Computed values

According to rev-vdW-DF2, HNEtMe adsorbed on bare Co(0001) (coverage 1.19 per nm², intact) has a shortest bond from adsorbate N to surface Co of 2.14 Å.
According to rev-vdW-DF2, NO adsorbed on bare CoSi2(111), ending in a Si-Co-Si trilayer (coverage 0.91 per nm², intact) has a shortest bond from adsorbate N to surface Co of 1.94 Å.